Computed values

Ag6MgS4 (P42/nmc)
functional: DFT-r2SCAN
n(Ag 4d) per atom summed over filled states: 9.8
occupied Ag 4d band centre relative to the VBM: -3.62 eV
n(S 3p) per atom summed over filled states: 5.1
occupied S 3p band centre relative to the VBM: -3.14 eV

LiSrLaTeO6 (F-43m)
functional: DFT-r2SCAN
n(La 5d) per atom summed over filled states: 1.1
occupied La 5d band centre relative to the VBM: -2.46 eV
n(La 4f) per atom summed over filled states: 0.2
occupied La 4f band centre relative to the VBM: -1.58 eV
n(Te 5s) per atom summed over filled states: 0.6
occupied Te 5s band centre relative to the VBM: -8.75 eV

KUCl4 (C2/c)
functional: r2SCAN+U
n(K 3p) per atom summed over filled states: 6.0
occupied K 3p band centre relative to the VBM: -13.56 eV
n(U 6d) per atom summed over filled states: 1.9
n(U 5f) per atom summed over filled states: 3.0
occupied U 5f band centre relative to the VBM: -0.61 eV
n(Cl 3p) per atom summed over filled states: 5.4

Y2MnIr4P3 (P-4m2)
functional: DFT-r2SCAN
n(P 3p) per atom summed over filled states: 3.6
occupied P 3p band center relative to the Fermi level: -5.60 eV

CaY2S4 (Pnma)
functional: DFT-r2SCAN
n(Y 4d) per atom summed over filled states: 1.7
n(S 3p) per atom summed over filled states: 4.9
occupied S 3p band centre relative to the VBM: -1.88 eV

LaYSb (P4/nmm)
functional: r2SCAN+rVV10
n(La 5d) per atom summed over filled states: 2.2
occupied La 5d band center relative to the Fermi level: -1.74 eV
n(La 4f) per atom summed over filled states: 0.1
occupied La 4f band center relative to the Fermi level: -1.58 eV
n(Y 4d) per atom summed over filled states: 2.1
occupied Y 4d band center relative to the Fermi level: -1.40 eV

PdCu6Au (P4/mmm)
functional: DFT-r2SCAN
n(Pd 4d) per atom summed over filled states: 9.5
occupied Pd 4d band center relative to the Fermi level: -3.09 eV
n(Cu 3d) per atom summed over filled states: 9.8
occupied Cu 3d band center relative to the Fermi level: -2.59 eV
n(Au 5d) per atom summed over filled states: 9.7
occupied Au 5d band center relative to the Fermi level: -5.20 eV

C10H10Br4MnN2 (C2/c)
functional: r2SCAN+rVV10
n(C 2p) per atom summed over filled states: 2.6
occupied C 2p band centre relative to the VBM: -6.34 eV
n(Br 4p) per atom summed over filled states: 5.7
occupied Br 4p band centre relative to the VBM: -1.87 eV

La12RuIr6 (R-3)
functional: DFT-r2SCAN
n(Ir 5d) per atom summed over filled states: 8.0
occupied Ir 5d band center relative to the Fermi level: -2.61 eV

MnPd2Te2 (Ibam)
functional: DFT-r2SCAN
n(Te 5p) per atom summed over filled states: 4.3
occupied Te 5p band center relative to the Fermi level: -3.81 eV

Sc3O2N (Immm)
functional: DFT-r2SCAN
n(Sc 3d) per atom summed over filled states: 1.6
occupied Sc 3d band center relative to the Fermi level: -4.20 eV
n(O 2p) per atom summed over filled states: 5.0
occupied O 2p band center relative to the Fermi level: -7.10 eV
n(N 2p) per atom summed over filled states: 4.2
occupied N 2p band center relative to the Fermi level: -4.95 eV

potassium calcium fluorocarbonate (KCa(CO3)F) (P-6m2)
functional: DFT-r2SCAN
n(F 2p) per atom summed over filled states: 5.8
occupied F 2p band centre relative to the VBM: -3.24 eV

RaAlH5 (Pna21)
functional: DFT-r2SCAN
n(Al 3p) per atom summed over filled states: 2.1
occupied Al 3p band centre relative to the VBM: -3.26 eV
n(H 1s) per atom summed over filled states: 1.4
occupied H 1s band centre relative to the VBM: -2.72 eV

Ni2SbTe (P-6m2)
functional: DFT-r2SCAN
n(Ni 3d) per atom summed over filled states: 8.9
occupied Ni 3d band center relative to the Fermi level: -2.11 eV
n(Sb 5s) per atom summed over filled states: 1.8
occupied Sb 5s band center relative to the Fermi level: -9.88 eV
n(Sb 5p) per atom summed over filled states: 3.4
occupied Sb 5p band center relative to the Fermi level: -4.07 eV

Sr6Cu3P5 (P42mc)
functional: r2SCAN+rVV10
n(Cu 3d) per atom summed over filled states: 9.8
occupied Cu 3d band centre relative to the VBM: -2.21 eV
n(P 3p) per atom summed over filled states: 4.8
occupied P 3p band centre relative to the VBM: -1.55 eV

ScNiIr (Imma)
functional: DFT-r2SCAN
n(Sc 3d) per atom summed over filled states: 1.9
occupied Sc 3d band center relative to the Fermi level: -2.61 eV
n(Ni 3d) per atom summed over filled states: 8.8
occupied Ni 3d band center relative to the Fermi level: -2.12 eV
n(Ir 5d) per atom summed over filled states: 8.1
occupied Ir 5d band center relative to the Fermi level: -3.34 eV

mercury(II) sulfate (HgSO4) (Pmn21)
functional: DFT-r2SCAN
n(Hg 5d) per atom summed over filled states: 9.9
occupied Hg 5d band centre relative to the VBM: -4.57 eV
n(S 3p) per atom summed over filled states: 1.2
occupied S 3p band centre relative to the VBM: -6.33 eV
n(O 2p) per atom summed over filled states: 4.9
occupied O 2p band centre relative to the VBM: -3.22 eV

Tl2MgHgCl6 (P21/c)
functional: r2SCAN+rVV10
n(Tl 6s) per atom summed over filled states: 2.0
occupied Tl 6s band centre relative to the VBM: -2.69 eV
n(Tl 6p) per atom summed over filled states: 0.7
n(Hg 5d) per atom summed over filled states: 10
occupied Hg 5d band centre relative to the VBM: -5.52 eV
n(Cl 3p) per atom summed over filled states: 5.6

C10H8N2O4Zn (P-1)
functional: r2SCAN+rVV10
n(C 2p) per atom summed over filled states: 2.7
occupied C 2p band centre relative to the VBM: -5.40 eV
n(O 2p) per atom summed over filled states: 4.7
occupied O 2p band centre relative to the VBM: -3.89 eV

C12H12BBrCdN8 (P4/n)
functional: r2SCAN+rVV10
n(Cd 4d) per atom summed over filled states: 10
occupied Cd 4d band centre relative to the VBM: -6.28 eV
n(B 2p) per atom summed over filled states: 1.5
occupied B 2p band centre relative to the VBM: -6.71 eV
n(C 2p) per atom summed over filled states: 2.7
occupied C 2p band centre relative to the VBM: -4.83 eV

RhPtZn (Pm)
functional: DFT-r2SCAN
n(Rh 4d) per atom summed over filled states: 8.4
occupied Rh 4d band center relative to the Fermi level: -2.46 eV
n(Pt 5d) per atom summed over filled states: 9.1
occupied Pt 5d band center relative to the Fermi level: -3.45 eV
n(Zn 3d) per atom summed over filled states: 10
occupied Zn 3d band center relative to the Fermi level: -7.11 eV

BaPd2F6 (I4/mmm)
functional: DFT-r2SCAN
n(Ba 5p) per atom summed over filled states: 5.9
occupied Ba 5p band centre relative to the VBM: -10.11 eV
n(Pd 4d) per atom summed over filled states: 8.3
occupied Pd 4d band centre relative to the VBM: -2.33 eV
n(F 2p) per atom summed over filled states: 5.7
occupied F 2p band centre relative to the VBM: -3.79 eV

EuYb2SbBr3 (P4/mmm)
functional: r2SCAN+rVV10
n(Eu 5d) per atom summed over filled states: 1.3
occupied Eu 5d band center relative to the Fermi level: -4.31 eV
n(Eu 4f) per atom summed over filled states: 6.9
occupied Eu 4f band center relative to the Fermi level: -0.39 eV
n(Yb 5d) per atom summed over filled states: 1.3
occupied Yb 5d band center relative to the Fermi level: -4.44 eV

BiInS3 (P21/m)
functional: r2SCAN+rVV10
n(S 3p) per atom summed over filled states: 4.6
occupied S 3p band centre relative to the VBM: -2.24 eV

Mn3(P2O7)2 (P-1)
functional: r2SCAN+U
n(Mn 3d) per atom summed over filled states: 5.0
occupied Mn 3d band centre relative to the VBM: -3.98 eV
n(P 3p) per atom summed over filled states: 1.1
occupied P 3p band centre relative to the VBM: -6.85 eV
n(O 2p) per atom summed over filled states: 5.0
occupied O 2p band centre relative to the VBM: -4.51 eV

C15H13NO2 (P-1)
functional: r2SCAN+rVV10
n(C 2p) per atom summed over filled states: 2.8
occupied C 2p band centre relative to the VBM: -4.90 eV
n(H 1s) per atom summed over filled states: 0.7
occupied H 1s band centre relative to the VBM: -5.78 eV
n(O 2p) per atom summed over filled states: 4.4
occupied O 2p band centre relative to the VBM: -3.91 eV

Sr2MoO4 (Pbca)
functional: r2SCAN+U
n(Mo 4d) per atom summed over filled states: 3.8
occupied Mo 4d band centre relative to the VBM: -4.25 eV
n(O 2p) per atom summed over filled states: 5.2
occupied O 2p band centre relative to the VBM: -3.79 eV

CaMoSiO5 (C2/c)
functional: r2SCAN+U
n(Mo 4d) per atom summed over filled states: 3.7
occupied Mo 4d band centre relative to the VBM: -4.14 eV
n(Si 3p) per atom summed over filled states: 0.9
occupied Si 3p band centre relative to the VBM: -5.90 eV
n(O 2p) per atom summed over filled states: 5.1
occupied O 2p band centre relative to the VBM: -4.34 eV

AsOCl (P21/c)
functional: r2SCAN+rVV10
n(As 4s) per atom summed over filled states: 1.5
occupied As 4s band centre relative to the VBM: -7.74 eV
n(As 4p) per atom summed over filled states: 1.7
occupied As 4p band centre relative to the VBM: -4.00 eV
n(O 2p) per atom summed over filled states: 4.9
occupied O 2p band centre relative to the VBM: -3.79 eV

La11In6Ge4 (I4/mmm)
functional: DFT-r2SCAN
n(La 5d) per atom summed over filled states: 2.0
occupied La 5d band center relative to the Fermi level: -1.57 eV
n(La 4f) per atom summed over filled states: 0.1
occupied La 4f band center relative to the Fermi level: -1.02 eV
n(In 5s) per atom summed over filled states: 1.2
occupied In 5s band center relative to the Fermi level: -5.18 eV

Gd2B3C2 (Cmmm)
functional: DFT-r2SCAN
n(Gd 5d) per atom summed over filled states: 1.9
occupied Gd 5d band center relative to the Fermi level: -3.28 eV
n(Gd 4f) per atom summed over filled states: 7.1
occupied Gd 4f band center relative to the Fermi level: -4.68 eV
n(B 2p) per atom summed over filled states: 2.3
occupied B 2p band center relative to the Fermi level: -4.73 eV

GaC4N2H4I3 (P-1)
functional: r2SCAN+rVV10
n(N 2p) per atom summed over filled states: 3.2
occupied N 2p band centre relative to the VBM: -4.55 eV
n(H 1s) per atom summed over filled states: 0.6
occupied H 1s band centre relative to the VBM: -6.18 eV
n(I 5p) per atom summed over filled states: 5.3
occupied I 5p band centre relative to the VBM: -1.05 eV